First-principles data

crystal & space group & system & functional & remark & hole mass (harmonic mean over directions) [m_e] \\
\hline
rhombohedral Zn2TiSnO6 & No. 146 & at the lattice parameters of Cd2TiSnO6 & DFT (PBE) & doubtful & 1.382 \\